First-principles data

formula; symmetry; method; formation energy from the elements [eV per atom]
BaRhSbO6; P-31c; MACE-MPA-0 (machine-learned potential); -1.69